Computed values

Al₂O₃-HfO₂-MgO glass (molar ratio 28.2:47.4:24.4) by r²SCAN (remark: a learned potential made the glass) → static dielectric constant 13.097